Calculated properties

crystal & symmetry & system & functional & remark & specific surface energy [J m⁻²] \\
\hline
Tl2ZnCl4 & Pnma & (102) surface & r2SCAN+rVV10 & - & 0.24 \\
K$_{3}$VO$_{3}$(O$_{2}$) & Cm, no. 8 & (110) surface & r2SCAN meta-GGA & - & 0.34 \\
La$_{3}$GeTe$_{2}$ & Fddd, no. 70 & (010) surface & r2SCAN+rVV10 & - & 0.68 \\
Mg$_{4}$VO$_{5}$ & R$\bar{3}$m, no. 166 & (10$\bar{1}$7) surface & r2SCAN meta-GGA & may be polar & 1.38 \\
Y$_{4}$O$_{3}$N$_{2}$ & Cmcm, no. 63 & (132) surface & r2SCAN meta-GGA & perhaps lowered by a distortion & 1.25 \\
CsAgTe & P$\bar{1}$, no. 2 & (01$\bar{1}$) surface & r2SCAN+rVV10 & - & 0.26 \\
Na3ScF6 & Ia-3 & (110) surface & r2SCAN+rVV10 & - & 0.67 \\
LiMg$_{4}$RhF$_{12}$ & Cmm2, no. 35 & (100) surface & r2SCAN meta-GGA & - & 0.80 \\
Au4Hf3O8 & R-3m & (10-17) surface & r2SCAN meta-GGA & may be polar & 1.08 \\
Zn$_{3}$Ge$_{5}$Re$_{4}$O$_{6}$N$_{10}$ & R3m, no. 160 & (11$\bar{2}$0) surface & r2SCAN meta-GGA & - & 2.01 \\
Ca$_{3}$La$_{2}$Ge$_{5}$ & Cmcm, no. 63 & (130) surface & r2SCAN meta-GGA & - & 0.71 \\
CuMg2InS4 & I-42m & (110) surface & r2SCAN meta-GGA & - & 0.61 \\